Calculated properties

P42/mnm TiO2(100) on P2/c GdTaO4(010)
functional: r2SCAN+rVV10 with HSE06 band edges
remark: 4f levels left out
VBO (film − the substrate): 0.50 eV
CBO (film − the substrate): -1.73 eV

CdZnTe2(001) [zincblende (100)]/Sr3Ti2O7(001) interface
functional: r2SCAN+rVV10 with HSE06 band edges
VBO (film − the substrate): 2.12 eV
CBO (film − the substrate): 0.20 eV

WS2(0001)/orthorhombic BaTiO3(100) interface
functional: r2SCAN+rVV10 with HSE06 band edges
VBO (film − the substrate): 1.67 eV
CBO (film − the substrate): -0.35 eV

SrO(100)/trigonal La2O3(01-11) interface
functional: r2SCAN+rVV10 with HSE06 band edges
VBO (film − the substrate): 0.28 eV
CBO (film − the substrate): -0.22 eV

SnO(001)/cubic CdSe(100) interface
functional: r2SCAN+rVV10 with HSE06 band edges
VBO (film − the substrate): 0.69 eV
CBO (film − the substrate): -0.45 eV

hexagonal CdS(11-20)/K3OI(110) interface
functional: r2SCAN+rVV10 with HSE06 band edges
VBO (film − the substrate): -1.80 eV
CBO (film − the substrate): -1.96 eV

SrHCl(001)/InSb(100) interface
functional: r2SCAN+rVV10 with HSE06 band edges
VBO (film − the substrate): -2.52 eV
CBO (film − the substrate): 2.43 eV

Se(10-10)/InF3(0001) interface
functional: r2SCAN+rVV10 with HSE06 band edges
VBO (film − the substrate): 5.29 eV
CBO (film − the substrate): 0.43 eV

LaYO3(100)/BaMoO4(001) interface
functional: r2SCAN+rVV10 with HSE06 band edges
VBO (film − the substrate): 1.43 eV
CBO (film − the substrate): 2.26 eV

R3m KNO3(11-20) on P-4m2 InGaAs2(100) [zincblende (110)]
functional: r2SCAN+rVV10 with HSE06 band edges
VBO (film − the substrate): -3.90 eV
CBO (film − the substrate): 0.59 eV

P63/mmc MoSe2(0001) on P63/mmc CuScO2(10-10)
functional: r2SCAN+rVV10 with HSE06 band edges
VBO (film − the substrate): 0.44 eV
CBO (film − the substrate): -1.81 eV

F-43m BN(111)B on R-3m KLaS2(0001)
functional: r2SCAN+rVV10 with HSE06 band edges
VBO (film − the substrate): 1.22 eV
CBO (film − the substrate): 3.57 eV

LaCuOSe(102)/La2SiO5(10-1) interface
functional: r2SCAN+rVV10 with HSE06 band edges
VBO (film − the substrate): 2.65 eV
CBO (film − the substrate): -0.97 eV

ZnSe(110)/Si3Ge(112) [diamond structure (110)] interface
functional: hybrid DFT (HSE06)
remark: not checked against measurements
VBO (film − the substrate): -1.25 eV
CBO (film − the substrate): 0.25 eV

AlSb(110)/trigonal GeO2(10-11) interface
functional: r2SCAN+rVV10 with HSE06 band edges
VBO (film − the substrate): 4.21 eV
CBO (film − the substrate): 0.33 eV

Pnma LaAsTe(001) on F-43m CuCl(110)
functional: r2SCAN+rVV10 with HSE06 band edges
VBO (film − the substrate): 0.62 eV
CBO (film − the substrate): -1.29 eV

GaP(110)/Bi2In4S9(100) interface
functional: r2SCAN+rVV10 with HSE06 band edges
VBO (film − the substrate): 2.04 eV
CBO (film − the substrate): 1.95 eV

I-42d MgSiAs2(101) on I-42d AgGaSe2(101), fit 3
functional: r2SCAN+rVV10 with HSE06 band edges
remark: this method missed its lab check
VBO (film − the substrate): -0.09 eV
CBO (film − the substrate): 0.28 eV

I-42d AgInSe2(110) on I-42d AgInS2(110), fit 2
functional: hybrid DFT (HSE06)
remark: not checked against measurements
VBO (film − the substrate): 0.49 eV
CBO (film − the substrate): -0.08 eV

AlAs(100)/ZnSnP2(100) interface, lattice match 2
functional: r2SCAN+rVV10 with HSE06 band edges
remark: not checked against measurements
VBO (film − the substrate): -0.20 eV
CBO (film − the substrate): 0.06 eV

Si3Ge(112) [diamond structure (110)]/Ga2AsP(100) [zincblende (110)] interface, lattice match 2
functional: r2SCAN+rVV10 with dielectric-dependent hybrid r2SCAN band edges
remark: not checked against measurements
VBO (film − the substrate): 0.33 eV
CBO (film − the substrate): -0.71 eV

Pnma SrSnO3(010) on P4mm BaTiO3(100)
functional: r2SCAN+rVV10 with HSE06 band edges
VBO (film − the substrate): -0.49 eV
CBO (film − the substrate): -0.20 eV

cubic CdSe(100)/CdZnTe2(001) [zincblende (100)] interface, lattice match 4
functional: hybrid DFT (HSE06)
remark: not checked against measurements
VBO (film − the substrate): -0.81 eV
CBO (film − the substrate): -0.96 eV

CrI3(0001)/BaSiF6(11-20) interface
functional: r2SCAN+rVV10 with HSE06 band edges
VBO (film − the substrate): 4.35 eV
CBO (film − the substrate): -4.49 eV